According to DFT (r2SCAN), ordered Sn0.75Si0.25O2 (Immm, #71) (remark: doubtful) has a mixing energy relative to SnO2 and SiO2 in the P42/mnm structure of 94.96 meV per atom.
According to DFT (PBEsol), ordered Sn0.5Si0.5O2 (I4_1md, #109) (remark: doubtful: the cell and its end members may not have kept one structure) has a mixing energy relative to SnO2 and SiO2 in the P42/mnm structure of 119.6 meV per atom.